Calculated properties

Task: estimate the PBEsol on r2SCAN geometries result for an additional ruthenium atom in the amorphous GeSe₂ matrix (EF halfway between the valence and conduction band edges) (remark: not checked against measurements; a learned potential made the glass; the guest binds to a flaw of the glass in some cells; this method may prefer other sites).
Answer: energetically favored charge state 0.00 e

Task: estimate the DD-PBE0 on r2SCAN geometries result for an additional copper atom in the amorphous Y₂Si₂O₇ matrix (EF halfway between the valence and conduction band edges) (remark: not checked against measurements; a learned potential made the glass).
Answer: energetically favored charge state 1 e

Task: estimate the DD-PBE0 on r2SCAN geometries result for an extra Mg atom in amorphous Al2SiO5 (Fermi level at mid-gap) (remark: not checked against measurements; a learned potential made the glass).
Answer: energetically favored charge state 2 e

Task: estimate the HSE06 on r2SCAN geometries result for an Co atom inserted into amorphous SiOCN containing 11% H (EF halfway between the valence and conduction band edges) (remark: not checked against measurements; the glass is a bond-switching model).
Answer: energetically favored charge state 0.00 e

Q: What does PBEsol on r2SCAN geometries give for an additional calcium atom in the amorphous Si₄O₅N₂ matrix (EF halfway between the valence and conduction band edges) (remark: not checked against measurements; a learned potential made the glass; no lower charge was tried)?
A: The energetically favored charge state is 0.00 e.

Q: What does HSE06 on r2SCAN geometries give for an extra Zn atom in amorphous In2O3 (Fermi level at mid-gap) (remark: not checked against measurements; a learned potential made the glass)?
A: The energetically favored charge state is 2 e.

Task: estimate the r2SCAN+rVV10 on r2SCAN geometries result for an additional zinc atom in the amorphous Ta₂O₅ matrix (EF halfway between the valence and conduction band edges) (remark: not checked against measurements; a learned potential made the glass).
Answer: energetically favored charge state 2 e

Task: estimate the HSE06 on r2SCAN geometries result for an extra La atom in hydrogenated amorphous carbon (a-C:H) with 36% H (Fermi level at mid-gap) (remark: not checked against measurements; the glass is a bond-switching model; no lower charge was tried).
Answer: energetically favored charge state 0.00 e

Task: estimate the r2SCAN+rVV10 on r2SCAN geometries result for an additional potassium atom in the amorphous CaMgSi₂O₆ matrix (EF halfway between the valence and conduction band edges) (remark: not checked against measurements; a learned potential made the glass).
Answer: energetically favored charge state 1 e

Q: What does PBEsol on r2SCAN geometries give for an extra Cu atom in amorphous SiO2 with one OH group to six Si (Fermi level at mid-gap) (remark: not checked against measurements; the glass is a bond-switching model)?
A: The energetically favored charge state is 1 e.

Q: What does HSE06 on r2SCAN geometries give for an extra Zn atom in amorphous Al3O3N (Fermi level at mid-gap) (remark: not checked against measurements; a learned potential made the glass)?
A: The energetically favored charge state is 2 e.

Q: What does DD-PBE0 on r2SCAN geometries give for an extra Tl atom in organosilicate glass (SiCOH) with CH2 as a quarter of its bridges (Fermi level at mid-gap) (remark: not checked against measurements; the glass is a bond-switching model)?
A: The energetically favored charge state is 1 e.

Task: estimate the DD-PBE0 on r2SCAN geometries result for potassium interstitial in hydrogenated SiCN glass, 39 at.% hydrogen (EF halfway between the valence and conduction band edges) (remark: not checked against measurements; the glass is a bond-switching model).
Answer: energetically favored charge state 1 e

Task: estimate the r2SCAN+rVV10 on r2SCAN geometries result for an additional cadmium atom in the amorphous Al₂O₃ matrix (EF halfway between the valence and conduction band edges) (remark: not checked against measurements; a learned potential made the glass).
Answer: energetically favored charge state 2 e

Q: What does DD-PBE0 on r2SCAN geometries give for an extra In atom in low-density amorphous SiO₂ (EF halfway between the valence and conduction band edges) (remark: not checked against measurements; the glass is a bond-switching model)?
A: The energetically favored charge state is 1 e.

Q: What does HSE06 on r2SCAN geometries give for an extra Ga atom in OSG (SiCOH) with a methyl group on every Si (EF halfway between the valence and conduction band edges) (remark: not checked against measurements; the glass is a bond-switching model)?
A: The energetically favored charge state is 1 e.